We ran DFT-r2SCAN on an In atom (neighbours O at 2.09, 2.12 and 2.17 Å; H at 1.91 Å; nearest metal Ga at 3.17 Å; 1.71 Å from the defect) with the most spin in its sphere at an O vacancy holding one H (charge 0; as H on metal; the missing O was bonded to 2 In and 1 Ga; nearest metals In at 1.7 Å, Ga at 2.0 Å, In at 2.2 Å, Zn at 3.8 Å and In at 3.9 Å) in amorphous In-Ga-Zn-O (In:Ga:Zn = 2:1:1) (remark: not checked against measurements; a learned potential made the glass; it may ionize in a larger cell; this method's Ga and In couplings were 30 to 70% too small in two measured radicals; the isotropic part lacks core polarization; this form is never the stable one in HSE06) and found that its isotropic ¹¹⁵In hyperfine coupling is 2303 MHz, its principal ¹¹⁵In hyperfine value (smallest in size) is 2239 MHz, its principal ¹¹⁵In hyperfine value (middle in size) is 2245 MHz and its principal ¹¹⁵In hyperfine value (largest in size) is 2425 MHz.
When the reaction Ni(cyclo[CCHCHCHCH])* → Ni* + cyclo[CCHCHCHCH]* on Al-terminated Ni2Al3(10-11) is calculated with harmonic transition-state theory on rev-vdW-DF2 (remark: this method missed its lab check on barriers; the saddle is mainly another motion than the bond's breaking), the log10 of the forward rate constant in s⁻¹ (200 °C) is -1.6, the log10 of the forward rate constant in s⁻¹ (300 °C) is 1.0, the log10 of the forward rate constant in s⁻¹ (400 °C) is 2.9 and the log10 of the backward rate constant in s⁻¹ (300 °C, per site at unit coverages) is 4.5.
When an O atom (bonded to 1 In and 2 Ga; 3.42 Å from the defect) at interstitial H (charge -1; as H on metal; nearest metals Ga at 1.7 Å, Zn at 1.9 Å, Zn at 2.6 Å, Ga at 3.1 Å and Ga at 3.3 Å) in amorphous In-Ga-Zn-O (In:Ga:Zn = 1:4:1) is calculated with LAK on r2SCAN geometries (remark: such values missed their lab check; a learned potential made the glass; usually not the lowest form at this charge), the quadrupole coupling C_Q of ¹⁷O is 5.02 MHz.
We ran DD-r2SCAN on the B_Si-C_Si associate in β-N4Si3 [P6_3/m] (total magnetization (μB): 1 for q = 0, 0 for q = -1, metastable minimum for q = -1) (remark: the pair isn't bound at some charges; such values missed their lab check) and found that its emission width at 0 K (electron capture at charge 0) is 0.68 eV and its emission width at 0 K (hole capture at charge -1) is 0.65 eV.
When the 13 non-hydroxyl O atoms (those within 4 Å of the defect) at interstitial H (charge -1; as a hydroxyl; nearest metals In at 2.5 Å, In at 2.7 Å, In at 2.8 Å, In at 2.8 Å and In at 3.1 Å) in a-In-Zn-O (cation ratio In:Zn = 1:1) is calculated with DFT-r2SCAN (remark: not checked against measurements; a learned potential made the glass; it may ionize in a larger cell; metals trap two of the electrons, and in HSE06 such forms are almost never as stable as charge +1; without the cell's charged background, about 0.2 eV higher per unit of positive charge), the mean initial-state O 1s binding-energy shift (relative to the same atoms without the defect) is -0.08 eV.
When the Be_Al-S_N associate in 2H-AlN (Cs geometry, charge q = +1) is calculated with DFT-r2SCAN, the mean distance from Be to 2 N neighbours (for the defect's Be) is 1.633 Å and the net spin moment is 1 μB.
We ran DFT-HSE06 on the point defect Cr_Cd in zinc-blende CdTe [F-43m] (total magnetization (μB): 4 for q = 0, 5 for q = -1) (remark: such energies were too low in their lab check) and found that its vertical photoionization energy (electron release from charge -1) is 0.33 eV and its vertical emission energy if radiative (hole capture at charge -1) is 1.18 eV.
We ran rev-vdW-DF2 on SiCl2* → SiCl* + Cl* on C-precovered, Si-terminated Mo3Si(110) (8.9 C/nm²) (A = 1.35 nm²) (remark: this method missed its lab check on clean surfaces' barriers; the surface itself rearranges; an adsorbed state may be short-lived; the saddle has no imaginary mode on a rigid slab; may include a further rebuilding of the surface) and found that its activation barrier from the adsorbed reactant is 0.52 eV.